crystal & symmetry & method & result \\
\hline
orthorhombic barium gold vanadium selenide BaAu2VSe4 & I222, #23 & r2SCAN+rVV10 & vib. free energy (50 K) 21 meV/atom; vib. free energy (100 K) 12 meV/atom; vib. free energy (200 K) -19 meV/atom; vib. free energy (298 K) -62 meV/atom; vib. free energy (600 K) -236 meV/atom; vib. free energy (1000 K) -526 meV/atom \\
rhombohedral barium yttrium rhodium oxide Ba3YRhO6 & R-3c, #167 & DFT-r2SCAN & atomic volume 16 Å3/atom \\